At the r²SCAN level, BaSiO3 (P212121) shows a lowest optical phonon at the zone centre (negative if imaginary) of 40.68 cm⁻¹, a mean electronic relative permittivity of 2.842 and a long-wavelength refractive index (mean over directions) of 1.686. Experiment gives it a refractive index of 1.67.
At the MS0 level, W2B3 (Imm2, #44) shows a formation energy of -0.16 eV per atom.
According to GGA-PBEsol, fct PtFe (+3% [100] uniaxial strain, lateral dimensions fixed) has a lowest optical phonon at the zone centre (negative if imaginary) of 156.5 cm⁻¹.
At the MACE-MPA-0 (machine-learned potential) level, Ag5Ca (F-43m, #216) shows a volume of 20.8 Å³ per atom.
At the r²SCAN+rVV10 level, Cu2NiPt (I-4m2, #119) (remark: doubtful) shows a mean Fermi velocity of 2.039 10⁵ m/s.
At the PET-OMat-S (machine-learned potential) level, ordered CdSe0.25Te0.75 (Cmmm, #65) shows a volume of 27.6 Å³ per atom.
According to MACE-MPA-0+D3(BJ) (machine-learned potential), Rb2BaCd2O4 (C2/m) has a lowest optical phonon at the zone centre (negative if imaginary) of 56.84 cm⁻¹.
At the GGA-PBEsol level, AuRaSeF (P4/nmm, #129) shows a calculated smallest direct gap of 0.209 eV.
According to GGA-PBEsol, GaLi3 (Fm-3m, #225) (at 3 GPa) has a lowest optical phonon at the zone centre (negative if imaginary) of 238.0 cm⁻¹.
According to PET-MAD-S 1.6 (machine-learned potential), Au3La3SbAs2H3 (R3, #146) has a transverse speed of sound in a polycrystal of 1.843 km/s and an elastic Debye temperature of 228.2 K.
At the r²SCAN level, Ni8CrV (P4/m, #83) (under biaxial strain of +2.4% in the (001) plane, other dimensions fixed) shows a density of states within about 0.2 eV of the Fermi level of 1.283 states/eV per atom, an energy relative to the unstrained cell of 18.54 meV/atom and a mean in-plane stress, positive in tension of 10.90 GPa.
According to HISS, AlRuMg (Pmmm, #47) has a density of states within about 0.2 eV of the Fermi level of 0.216 states/eV per atom, a spin polarisation near the Fermi level of 15.01 %, a shear modulus (Hill average) of 57.41 GPa, a Young's modulus (Hill average) of 145.9 GPa, a largest spin moment on one atom of 0.512 μB and a Poisson's ratio (Hill average) of 0.271.
At the GGA-PBEsol level, CuMnF6 (R-3, #148) (at the lattice parameters of MnAgF6) shows a lowest optical phonon at the zone centre (negative if imaginary) of 80.80 cm⁻¹.
At the GGA-PBEsol level, InCuPd2 (P4/mmm, #123) shows an elastic constant C13 of 137.5 GPa, an elastic constant C33 of 215.3 GPa, an elastic constant C44 of 87.10 GPa, a Poisson's ratio (Hill average) of 0.325, a longitudinal speed of sound in a polycrystal of 4.784 km/s and a transverse speed of sound in a polycrystal of 2.436 km/s.
At the r²SCAN level, Al2GaSb3 (P3m1, #156) (at 8 GPa) shows a change in volume of -10.68 %.
At the PET-OMat-S (machine-learned potential) level, ordered Hg0.5Zn0.5Se0.75Te0.25 (P-4m2, #115) shows a shear modulus (Hill average) of 18.66 GPa, a Young's modulus (Hill average) of 49.26 GPa, an elastic constant C11 of 74.70 GPa, an elastic constant C12 of 23.60 GPa, an elastic constant C13 of 38.18 GPa and an elastic constant C33 of 62.13 GPa.